With r²SCAN+rVV10, we obtain for K4ZrS4 (P42/nmc, No. 137) a proportion of the equilibrium crystal habit covered by {001} faces of 1.3 %. Calculations on CaPtGa3 (I4mm, No. 107) with r²SCAN+rVV10 yield a proportion of the equilibrium crystal habit covered by {001} faces of 0.7 %. Calculations on LiNiIn4 (I4/mcm, No. 140) with r²SCAN+rVV10 yield a proportion of the equilibrium crystal habit covered by {001} faces of 9.3 %. With r2SCAN meta-GGA, we obtain for gamma-Mg2GeO4 (remark: with most of the surface rearranged) a proportion of the equilibrium crystal habit covered by {001} faces of 36.8 %. Calculations on YSiO (P4/nmm, No. 129) with r2SCAN meta-GGA (remark: with most of the surface rearranged) yield a proportion of the equilibrium crystal habit covered by {001} faces of 0.0 %. With r²SCAN+rVV10, we obtain for PbSn3 (P-4m2, No. 115) (remark: with most of the surface rearranged) a proportion of the equilibrium crystal habit covered by {001} faces of 5.9 %. With r²SCAN+rVV10, we obtain for SnSi3 (P-4m2) a proportion of the equilibrium crystal habit covered by {001} faces of 0.0 %. Calculations on Li2HgSiSe4 (I-42m, No. 121) with r²SCAN+rVV10 (remark: with most of the surface rearranged) yield a proportion of the equilibrium crystal habit covered by {001} faces of 4.2 %. With r2SCAN meta-GGA, we obtain for CeThCN (P4/mmm) a proportion of the equilibrium crystal habit covered by {001} faces of 30.8 %. With r²SCAN+rVV10, we obtain for HoCu4Al8 (I4/mmm, No. 139) a proportion of the equilibrium crystal habit covered by {001} faces of 1.4 %. With r2SCAN meta-GGA, we obtain for Hf3P (I-4, No. 82) a proportion of the equilibrium crystal habit covered by {001} faces of 1.6 %. Calculations on LiRhSn4 (I4/mcm, No. 140) with r²SCAN+rVV10 yield a proportion of the equilibrium crystal habit covered by {001} faces of 10.9 %.